Calculated properties

Cs3TeO4F (P-43m), +3% biaxial strain in the (111) plane
functional: DFT (PBEsol)
average volume per atom: 26.6 Å3/atom

orthorhombic Sr₄Ag₃AuP₂Sb₂ (Imm2)
functional: PET-OMAD-S (machine-learned potential)
G_Hill: 32.80 GPa
polycrystalline Young's modulus (Hill): 81.81 GPa
maximum zone-centre vibrational frequency of the computational cell: 245.3 cm⁻¹
mixing enthalpy with respect to P6̄m2 Sr₂Ag₂PSb and P6̄m2 Sr₂Au₂PSb: 2.199 meV atom⁻¹
Poisson's ratio ν_H in the Hill approximation: 0.247
longitudinal wave velocity of the polycrystalline aggregate: 3.879 km/s